Simulation summary

Q: What does r2SCAN give for TaVSn<sub>2</sub>Sb<sub>2</sub> (No. 22)?
A: The maximum local moment m<sub>max</sub> is 1.50 Bohr magnetons, the magnetisation μ<sub>0M</sub> is 0.00 T, the Fermi-level spin polarization magnitude is 0.00 % and the magnetic energy difference ΔE = E<sub>other</sub> − E<sub>FM</sub> (lowest-energy other order) is -60 meV per magnetic atom.

Task: estimate the r²SCAN+U result for Lu<sub>2</sub>CrSbO<sub>7</sub> (No. 15) (remark: the magnetic order is undecided).
Answer: maximum local moment m<sub>max</sub> 2.45 Bohr magnetons, magnetisation μ<sub>0M</sub> 0.27 T and magnetic energy difference ΔE = E<sub>other</sub> − E<sub>FM</sub> (lowest-energy other order) 0.0 meV per magnetic atom

Q: What does r²SCAN+U give for Cu<sub>3</sub>Ti<sub>2</sub>Ta<sub>2</sub>O<sub>12</sub> (No. 201)?
A: The maximum local moment m<sub>max</sub> is 0.70 Bohr magnetons, the magnetisation μ<sub>0M</sub> is 0.00 T and the magnetic energy difference ΔE = E<sub>other</sub> − E<sub>FM</sub> (lowest-energy other order) is -4 meV per magnetic atom.

Task: estimate the r²SCAN+rVV10 result for GdReB<sub>2</sub> (No. 62).
Answer: maximum local moment m<sub>max</sub> 6.97 Bohr magnetons, magnetisation μ<sub>0M</sub> 1.60 T, Fermi-level spin polarization magnitude 26 % and magnetic energy difference ΔE = E<sub>other</sub> − E<sub>FM</sub> (lowest-energy other order) 8.4 meV per magnetic atom

Q: What does r2SCAN give for V<sub>3</sub>Ni<sub>2</sub>SiO (No. 227)?
A: The maximum local moment m<sub>max</sub> is 1.00 Bohr magnetons, the magnetisation μ<sub>0M</sub> is 0.00 T, the Fermi-level spin polarization magnitude is 0.00 % and the magnetic energy difference ΔE = E<sub>other</sub> − E<sub>FM</sub> (lowest-energy other order) is -55 meV per magnetic atom.

Task: estimate the r²SCAN+U result for MnRh<sub>2</sub>O<sub>4</sub> (No. 62).
Answer: maximum local moment m<sub>max</sub> 4.24 Bohr magnetons, magnetisation μ<sub>0M</sub> 0.00 T and magnetic energy difference ΔE = E<sub>other</sub> − E<sub>FM</sub> (lowest-energy other order) -19 meV per magnetic atom

Task: estimate the r2SCAN result for Mn2CuBi2 (P-6m2).
Answer: maximum local moment m<sub>max</sub> 4.14 Bohr magnetons, magnetisation μ<sub>0M</sub> 0.88 T, Fermi-level spin polarization magnitude 5 % and magnetic energy difference ΔE = E<sub>other</sub> − E<sub>FM</sub> (lowest-energy other order) 99 meV per magnetic atom

Task: estimate the r2SCAN result for MgTaVCoIr<sub>2</sub>Sb<sub>3</sub> (No. 33).
Answer: maximum local moment m<sub>max</sub> 2.29 Bohr magnetons, magnetisation μ<sub>0M</sub> 0.00 T, Fermi-level spin polarization magnitude 0.00 % and magnetic energy difference ΔE = E<sub>other</sub> − E<sub>FM</sub> (lowest-energy other order) -84 meV per magnetic atom

Task: estimate the r²SCAN+U result for Li<sub>3</sub>MoO<sub>4</sub> (No. 7).
Answer: maximum local moment m<sub>max</sub> 0.47 Bohr magnetons, magnetisation μ<sub>0M</sub> 0.16 T and magnetic energy difference ΔE = E<sub>other</sub> − E<sub>FM</sub> (lowest-energy other order) 1 meV per magnetic atom

Q: What does r²SCAN+U give for Li<sub>2</sub>CrF<sub>4</sub> (No. 12) (remark: the magnetic order is undecided)?
A: The maximum local moment m<sub>max</sub> is 3.07 Bohr magnetons, the magnetisation μ<sub>0M</sub> is 0.60 T and the magnetic energy difference ΔE = E<sub>other</sub> − E<sub>FM</sub> (lowest-energy other order) is -0.1 meV per magnetic atom.

Q: What does r2SCAN give for ZrCr<sub>2</sub> (No. 141)?
A: The maximum local moment m<sub>max</sub> is 2.66 Bohr magnetons, the magnetisation μ<sub>0M</sub> is 0.00 T, the Fermi-level spin polarization magnitude is 0.00 % and the magnetic energy difference ΔE = E<sub>other</sub> − E<sub>FM</sub> (lowest-energy other order) is -89 meV per magnetic atom.

Q: What does r²SCANh give for La2CuAlO6 (R-3)?
A: The maximum local moment m<sub>max</sub> is 1.11 Bohr magnetons, the magnetisation μ<sub>0M</sub> is 0.00 T and the magnetic energy difference ΔE = E<sub>other</sub> − E<sub>FM</sub> (lowest-energy other order) is -14 meV per magnetic atom.

Task: estimate the r²SCANh result for Rb<sub>6</sub>MnInO<sub>6</sub> (No. 4) (remark: the magnetic order is undecided).
Answer: maximum local moment m<sub>max</sub> 3.08 Bohr magnetons, magnetisation μ<sub>0M</sub> 0.00 T and magnetic energy difference ΔE = E<sub>other</sub> − E<sub>FM</sub> (lowest-energy other order) 0.0 meV per magnetic atom

Q: What does r2SCAN give for Co<sub>3</sub>ZnSi<sub>2</sub> (No. 123)?
A: The maximum local moment m<sub>max</sub> is 0.75 Bohr magnetons, the magnetisation μ<sub>0M</sub> is 0.32 T, the Fermi-level spin polarization magnitude is 36 % and the magnetic energy difference ΔE = E<sub>other</sub> − E<sub>FM</sub> (lowest-energy other order) is 20 meV per magnetic atom.

Q: What does r2SCAN give for SrScGe (No. 129) (remark: the magnetic order is undecided)?
A: The maximum local moment m<sub>max</sub> is 0.47 Bohr magnetons, the magnetisation μ<sub>0M</sub> is 0.14 T, the Fermi-level spin polarization magnitude is 98 % and the magnetic energy difference ΔE = E<sub>other</sub> − E<sub>FM</sub> (lowest-energy other order) is 0.0 meV per magnetic atom.

Task: estimate the r2SCAN result for Ba<sub>2</sub>TaNbO<sub>6</sub> (No. 225) (remark: the magnetic order is undecided).
Answer: maximum local moment m<sub>max</sub> 0.52 Bohr magnetons, magnetisation μ<sub>0M</sub> 0.00 T, Fermi-level spin polarization magnitude 0.00 % and magnetic energy difference ΔE = E<sub>other</sub> − E<sub>FM</sub> (lowest-energy other order) -1 meV per magnetic atom

Task: estimate the r2SCAN result for Mg<sub>2</sub>ScO<sub>3</sub> (No. 164) (remark: the magnetic order is undecided).
Answer: maximum local moment m<sub>max</sub> 0.05 Bohr magnetons, magnetisation μ<sub>0M</sub> 0.02 T, Fermi-level spin polarization magnitude 9 % and magnetic energy difference ΔE = E<sub>other</sub> − E<sub>FM</sub> (lowest-energy other order) 0.0 meV per magnetic atom

Task: estimate the r2SCAN result for Co<sub>2</sub>Ni<sub>3</sub>Ag<sub>7</sub>Al<sub>4</sub>Ge<sub>2</sub> (No. 123) (remark: the magnetic order is undecided).
Answer: maximum local moment m<sub>max</sub> 0.91 Bohr magnetons, magnetisation μ<sub>0M</sub> 0.08 T, Fermi-level spin polarization magnitude 1 % and magnetic energy difference ΔE = E<sub>other</sub> − E<sub>FM</sub> (lowest-energy other order) 1 meV per magnetic atom

Task: estimate the r2SCAN result for Fe<sub>8</sub>NiPd<sub>3</sub> (No. 123).
Answer: maximum local moment m<sub>max</sub> 3.09 Bohr magnetons, magnetisation μ<sub>0M</sub> 1.91 T, Fermi-level spin polarization magnitude 70 % and magnetic energy difference ΔE = E<sub>other</sub> − E<sub>FM</sub> (lowest-energy other order) 9 meV per magnetic atom

Q: What does r2SCAN give for tantalum dioxide (No. 225)?
A: The maximum local moment m<sub>max</sub> is 0.50 Bohr magnetons, the magnetisation μ<sub>0M</sub> is 0.38 T, the Fermi-level spin polarization magnitude is 100 % and the magnetic energy difference ΔE = E<sub>other</sub> − E<sub>FM</sub> (lowest-energy other order) is 11 meV per magnetic atom.

Q: What does r²SCAN+U give for BaCr<sub>2</sub>VO<sub>6</sub> (No. 36)?
A: The maximum local moment m<sub>max</sub> is 2.39 Bohr magnetons, the magnetisation μ<sub>0M</sub> is 0.00 T and the magnetic energy difference ΔE = E<sub>other</sub> − E<sub>FM</sub> (lowest-energy other order) is -21 meV per magnetic atom.

Task: estimate the r²SCAN+U result for Ni<sub>5</sub>Mn<sub>3</sub>O<sub>12</sub> (No. 148).
Answer: maximum local moment m<sub>max</sub> 2.55 Bohr magnetons, magnetisation μ<sub>0M</sub> 0.06 T and magnetic energy difference ΔE = E<sub>other</sub> − E<sub>FM</sub> (lowest-energy other order) -43 meV per magnetic atom

Task: estimate the r²SCAN+U result for Ni5Pd3O12 (R3) (remark: the magnetic order is undecided).
Answer: maximum local moment m<sub>max</sub> 1.66 Bohr magnetons, magnetisation μ<sub>0M</sub> 0.00 T and magnetic energy difference ΔE = E<sub>other</sub> − E<sub>FM</sub> (lowest-energy other order) -3 meV per magnetic atom

Task: estimate the r2SCAN result for Fe<sub>8</sub>Co<sub>3</sub>Cu (No. 123).
Answer: maximum local moment m<sub>max</sub> 2.93 Bohr magnetons, magnetisation μ<sub>0M</sub> 2.28 T, Fermi-level spin polarization magnitude 56 % and magnetic energy difference ΔE = E<sub>other</sub> − E<sub>FM</sub> (lowest-energy other order) 262 meV per magnetic atom

Task: estimate the r2SCAN result for Ba<sub>3</sub>LaV<sub>2</sub>Mo<sub>2</sub>O<sub>12</sub> (No. 224).
Answer: maximum local moment m<sub>max</sub> 1.46 Bohr magnetons, magnetisation μ<sub>0M</sub> 0.00 T and Fermi-level spin polarization magnitude 0.00 %

Q: What does r2SCAN give for Ag<sub>5</sub>Mn<sub>4</sub>Ga<sub>5</sub>CrTe<sub>15</sub> (No. 8) (remark: the magnetic order is undecided)?
A: The maximum local moment m<sub>max</sub> is 4.36 Bohr magnetons, the magnetisation μ<sub>0M</sub> is 0.05 T, the Fermi-level spin polarization magnitude is 100 % and the magnetic energy difference ΔE = E<sub>other</sub> − E<sub>FM</sub> (lowest-energy other order) is -34 meV per magnetic atom.

Q: What does PBEsol give for BeAlCrSe<sub>4</sub> (No. 74)?
A: The maximum local moment m<sub>max</sub> is 2.66 Bohr magnetons, the magnetisation μ<sub>0M</sub> is 0.00 T and the magnetic energy difference ΔE = E<sub>other</sub> − E<sub>FM</sub> (lowest-energy other order) is -22 meV per magnetic atom.

Task: estimate the r2SCAN result for Fe<sub>2</sub>Co (No. 139).
Answer: maximum local moment m<sub>max</sub> 2.94 Bohr magnetons, magnetisation μ<sub>0M</sub> 2.51 T, Fermi-level spin polarization magnitude 14 % and magnetic energy difference ΔE = E<sub>other</sub> − E<sub>FM</sub> (lowest-energy other order) 279 meV per magnetic atom
In the lab, Fe2Co (phase not stated) shows a saturation magnetisation of 2.43 T (298 K, saturation induction, approximate composition).

Task: estimate the r²SCAN+U result for MnFe<sub>2</sub>O<sub>5</sub> (No. 15).
Answer: maximum local moment m<sub>max</sub> 3.85 Bohr magnetons, magnetisation μ<sub>0M</sub> 0.00 T and magnetic energy difference ΔE = E<sub>other</sub> − E<sub>FM</sub> (lowest-energy other order) -122 meV per magnetic atom

Task: estimate the r2SCAN result for MnGeO<sub>4</sub> (No. 65).
Answer: maximum local moment m<sub>max</sub> 2.45 Bohr magnetons, magnetisation μ<sub>0M</sub> 0.00 T and magnetic energy difference ΔE = E<sub>other</sub> − E<sub>FM</sub> (lowest-energy other order) -11 meV per magnetic atom

Q: What does r2SCAN give for FeNiAl<sub>2</sub> (No. 47)?
A: The maximum local moment m<sub>max</sub> is 2.31 Bohr magnetons, the magnetisation μ<sub>0M</sub> is 0.00 T, the Fermi-level spin polarization magnitude is 0.00 % and the magnetic energy difference ΔE = E<sub>other</sub> − E<sub>FM</sub> (lowest-energy other order) is -24.2 meV per magnetic atom.

Q: What does r²SCAN+rVV10 give for La<sub>6</sub>O<sub>6</sub>(O<sub>2</sub>)<sub>5</sub> (No. 12) (remark: the magnetic order is undecided)?
A: The maximum local moment m<sub>max</sub> is 0.32 Bohr magnetons, the magnetisation μ<sub>0M</sub> is 0.07 T and the magnetic energy difference ΔE = E<sub>other</sub> − E<sub>FM</sub> (lowest-energy other order) is -2 meV per magnetic atom.